Simulation summary

| crystal | symmetry | system | functional | result |
|---|---|---|---|---|
| Al1 C2 Zr1 | R-3m, no. 166 | - | GGA-PBEsol | elastic constant C13 129.5 GPa; elastic constant C33 311.7 GPa; elastic constant C44 52.07 GPa; Drude plasma energy (mean over directions) 5.608 eV; Drude plasma energy (in the basal plane) 5.800 eV; Drude plasma energy (along c) 5.204 eV |
| Ru1 Ta1 Ti1 W1 | F-43m, no. 216 | keeping the TaWMoRu lattice | GGA-PBEsol | bulk modulus 238 GPa |
| rock-salt BaS | - | +2.4% (001) biaxial strain | PBE+D3(BJ) | lowest optical phonon at the zone centre (negative if imaginary) 122.5 cm⁻¹ |
| HfW3Al2C2 | P3m1 | - | r²SCAN | elastic constant C33 341.0 GPa; elastic constant C44 155.6 GPa; Poisson's ratio (Hill average) 0.245; longitudinal speed of sound in a polycrystal 5.534 km/s; transverse speed of sound in a polycrystal 3.214 km/s; elastic Debye temperature 442.0 K |